GAM gives the point defect Pb_Te× (next to 1 Mg, 2 Pb and 3 Sn) in MgPbSn2Te4 (space group P2/m, #10) (relative to the pure elements, supercell of 32 atoms) (remark: doubtful: it includes the strain energy of another functional's geometry) a defect formation enthalpy ΔHf of 1.9 eV.

PET-OMat-S (machine-learned potential) gives the point defect Cu_i× in ordered In0.2Ga0.2Al0.6As (space group Cm, #8) (relative to the pure elements, supercell of 30 atoms) a defect formation enthalpy ΔHf of 1.3 eV.

LDA gives the point defect Cd_Zn× (next to 4 S) in ordered Cd0.5Zn0.5S0.75Se0.25 (space group P3m1, #156) (relative to the pure elements, supercell of 32 atoms) (remark: doubtful: it includes the strain energy of another functional's geometry) a defect formation enthalpy ΔHf of 0.0 eV.

LDA predicts that the point defect Vac_Cr× in NaCaCrH6 (space group F-43m, #216) (relative to the pure elements, supercell of 36 atoms) (remark: doubtful: it includes the strain energy of another functional's geometry) has a defect formation enthalpy ΔHf of 1.2 eV.

HSE06 gives a neutral Ga vacancy (site 2 of 4) in Ga4N3As (space group Pm) (32-atom cell, from the pure elements) (remark: doubtful: it includes the strain energy of another functional's geometry) a defect formation enthalpy ΔHf of 3.0 eV.

r2SCAN predicts that the point defect S_Se× (site 1 of 2) in Mo3VS6Se2 (space group P3m1, #156) (relative to the pure elements, supercell of 36 atoms) (remark: doubtful: it includes the strain energy of another functional's geometry) has a defect formation enthalpy ΔHf of -0.5 eV.

HSE06 predicts that the point defect Vac_Si× (4-fold site) in CaZrFe4Si4 (space group P4/mmm, #123) (relative to the pure elements, supercell of 40 atoms) (remark: doubtful: it includes the strain energy of another functional's geometry) has a defect formation enthalpy ΔHf of 0.1 eV.

HSE06 gives the point defect Vac_Cl× in CaTlSbCl6 (space group P312, #149) (relative to the pure elements, supercell of 27 atoms) (remark: doubtful: it includes the strain energy of another functional's geometry) a defect formation enthalpy ΔHf of 2.6 eV.

r2SCAN+SOC gives the point defect Vac_Zn× (site 1 of 3) in Ba2Pt3PdZn4 (space group P-4m2, #115) (relative to the pure elements, supercell of 30 atoms) (remark: doubtful: it includes the strain energy of another functional's geometry) a defect formation enthalpy ΔHf of 1.4 eV.

LDA predicts that the point defect Ti_Sb× (next to 10 Ti) in Ti10PtSb5 (space group I422, #97) (relative to the pure elements, supercell of 32 atoms) (remark: doubtful: it includes the strain energy of another functional's geometry) has a defect formation enthalpy ΔHf of 2.2 eV.

r2SCAN+SOC predicts that the point defect Vac_Pd× (site 4 of 4) in MgHf2Pd9 (space group P4/mmm, #123) (relative to the pure elements, supercell of 24 atoms) (remark: doubtful: it includes the strain energy of another functional's geometry) has a defect formation enthalpy ΔHf of 1.8 eV.

r2SCAN predicts that the point defect Vac_Ge× in La2GeS5 (space group Pbam, #55) (relative to the pure elements, supercell of 32 atoms) has a defect formation enthalpy ΔHf of 2.7 eV.

PBEsol predicts that the point defect Vac_Ag× (next to 8 Ag and 4 Cu) in Ag4Cu (space group I4/mmm, #139) (25-atom supercell, Cu-rich conditions) has a defect formation enthalpy ΔHf of 1.2 eV.

MACE-MPA-0 (machine-learned potential) predicts that the point defect Vac_Ni× (next to 4 Ge and 8 Ni) in TiNi6Ge (space group P4/mmm, #123) (relative to the pure elements, supercell of 32 atoms) has a defect formation enthalpy ΔHf of 1.0 eV.

r2SCAN-L predicts that a neutral Pb vacancy in Pb2FeNbO6 (space group Amm2) (30-atom cell, from the pure elements) (remark: not the ground state; doubtful: it includes the strain energy of another functional's geometry) has a defect formation enthalpy ΔHf of 2.2 eV.

PBEsol predicts that a neutral U-on-W antisite in U2W (space group I4/mmm) (27-atom cell, W-rich) has a defect formation enthalpy ΔHf of -0.4 eV.

r2SCAN+SOC predicts that the point defect B_i× in Au2Cu4Sn3Bi3 (space group P3m1, #156) (relative to the pure elements, supercell of 36 atoms) (remark: doubtful) has a defect formation enthalpy ΔHf of 2.4 eV.

optB88-vdW gives the point defect Vac_Al× in Ca5Zn2Al (space group Fmmm, #69) (relative to the pure elements, supercell of 32 atoms) (remark: doubtful: it includes the strain energy of another functional's geometry) a defect formation enthalpy ΔHf of 1.6 eV.

PBEsol predicts that the point defect Vac_S× (next to 4 Cd and 2 Sn) in Cd7SnS2Se6 (space group P1, #1) (relative to the pure elements, supercell of 32 atoms) has a defect formation enthalpy ΔHf of 2.0 eV.

HSE06 gives a neutral Ni vacancy in Ni2CuSn (space group P4/mmm) (32-atom cell, from the pure elements) (remark: doubtful: it includes the strain energy of another functional's geometry) a defect formation enthalpy ΔHf of 0.9 eV.

LDA predicts that the point defect Nb_W× (site 3 of 3) in NbW3S3Se5 (space group P3m1, #156) (relative to the pure elements, supercell of 36 atoms) (remark: doubtful: it includes the strain energy of another functional's geometry) has a defect formation enthalpy ΔHf of -0.8 eV.

TM gives the point defect Ga_Al× (next to 4 Sb) in Ga4Al2AsSb5 (space group P1, #1) (relative to the pure elements, supercell of 36 atoms) (remark: doubtful: it includes the strain energy of another functional's geometry) a defect formation enthalpy ΔHf of -0.1 eV.

PET-MAD-S 1.6+D3(BJ) (machine-learned potential) predicts that the point defect Se_S× (site 4 of 4) in Hf2SnS4Se2 (space group P3m1, #156) (relative to the pure elements, supercell of 36 atoms) has a defect formation enthalpy ΔHf of 0.5 eV.

optB86b-vdW gives the point defect Vac_Ge× (site 5 of 10) in SnGe10Si (space group Cm, #8) (relative to the pure elements, supercell of 36 atoms) (remark: doubtful: it includes the strain energy of another functional's geometry) a defect formation enthalpy ΔHf of 0.6 eV.